{"compound": "orthorhombic AgCNS", "system": "substitutional molybdenum on the silver site (MoAg), sublattice concentration 1/8", "method": "AM05", "remark": "doubtful: it includes the strain energy of another functional's geometry", "energy of substitution [eV]": 2.72}
{"compound": "zircon (ZrSiO4)", "system": "substitutional arsenic on the oxygen site (AsO), sublattice concentration 1/32", "method": "r²SCAN", "energy of substitution [eV]": 9.36}
{"compound": "KNbO3", "space_group": "Pm", "system": "Rh substituting for Nb, 1 in 6", "method": "r2SCAN+D3(BJ)", "energy of substitution [eV]": 8.91}
{"compound": "Pb5S2SeTe2", "space_group": "C2", "system": "As substituting for S (site 1 of 2), 1 in 6", "method": "PET-OMAD-S (machine-learned potential)", "energy of substitution [eV]": 1.17}
{"compound": "A15 AlV3", "system": "Bi at the Al position, substitution level 1/8", "method": "MACE-MPA-0 (machine-learned potential)", "energy of substitution [eV]": 1.11}
{"compound": "AlNiTh", "space_group": "P31m, No. 157", "system": "substitutional germanium on the aluminum site (GeAl), sublattice concentration 1/9", "method": "r2SCAN+rVV10+SOC", "remark": "doubtful: it includes the strain energy of another functional's geometry", "energy of substitution [eV]": -0.23}
{"compound": "Al2PBi", "space_group": "I-42d", "system": "Te substituting for P, 1 in 8", "method": "LDA", "energy of substitution [eV]": 1.15}
{"compound": "Ni2Hf3Si4", "space_group": "C2/m, No. 12", "system": "substitutional aluminum on the silicon site (AlSi) (3-fold site), sublattice concentration 1/12", "method": "optB88-vdW", "remark": "doubtful: it includes the strain energy of another functional's geometry", "energy of substitution [eV]": 0.31}